- dimerized silicon (100)-(2×1) whose dimers each carry one hydrogen atom and one OH group, the latter always on the same side of the row, reaction O-H* + SiH2Cl2 → O-SiH2Cl* + HCl (first ligand exchange), 1.18 nm² cell: HSE06-D3(BJ)//r2SCAN+rVV10 with a ωB97M-V cluster correction (remark: not checked against measurements) adsorption energy before reaction (negative if bound) -0.56 eV, reaction energy (from the separated reactants to the separated products) -0.49 eV, reaction energy (from the separated reactants to the adsorbed products, before desorption) -0.71 eV, desorption energy of the gaseous product 0.22 eV
- clean Si(001)-2×1 with a single C atom at the nearest non-bonded equivalent surface site, reaction AsH3(g) → AsH2* + H* (dissociative adsorption) at the two atoms of one dimer (bare Si and bare Si), 2.36 nm² cell: RPBE//r2SCAN+rVV10 (remark: not checked against measurements) adsorption energy before reaction (negative if bound) -0.44 eV, reaction energy (from the separated reactants to the product) -1.93 eV
- Cl-covered pseudomorphic Si0.75Ge0.25(001)-2×1 with the in-plane lattice of Si, film strain −1.0%, reaction GeH4(g) + Cl* → H* + GeH3Cl(g) (exchange with a surface group; the two bonds swap partners) at a surface Si atom, 2.36 nm² cell: ωB97M-V//r2SCAN+rVV10 (remark: not checked against measurements; one random arrangement of the alloy) adsorption energy before reaction (negative if bound) -0.14 eV, reaction energy (from the separated reactants to the separated products) 0.24 eV, reaction energy (from the separated reactants to the adsorbed products, before desorption) 0.03 eV, desorption energy of the gaseous product 0.20 eV
- (10-14) NiCl2, ligand transfer Cl* + Si(CH3)3(NMe2) → NMe2* + SiCl(CH3)3, which hands NMe2 to a top Ni atom (originally bonded to 5 Cl), 1.44 nm² cell: r2SCAN+rVV10 (remark: not checked against measurements) adsorption energy before reaction (negative if bound) -1.21 eV, reaction energy (from the separated reactants to the separated products) -0.08 eV